## Cl diffusion along the Σ3 (112)[1-10] symmetric tilt grain boundary in fcc Cu
RPBE results
remark: the same calculation in r2SCAN missed its lab check
energy penalty for substitutional occupancy by Cl relative to its most stable state there: 0.00 eV
energy of the Cl_Cu–V_Cu pair relative to the most stable Cl state there: 0.17 eV
energy of the Cl interstitial/interstitialcy relative to the lowest-energy Cl configuration there: 0.61 eV